Task: estimate the r²SCAN+rVV10 result for a surface Al atom (bonded to 3 N, and to C of the adsorbate; 1.7 Å below the adsorbate-free surface's top heavy atom) beside reacted AlMe2Cl (split into C2H6Al (on Al and F) and Cl (on Al)) on F/AlN(0001) at θ = 0.75 F per surface Al (adsorbate coverage of 1.00 per nm²) (remark: the slab has an unscreened polarization field; other products may be lower).
Answer: shortest Al–N bond length 1.88 angstrom, maximum Al–N bond length 1.91 angstrom and Al–C(ads) bond length 2.10 angstrom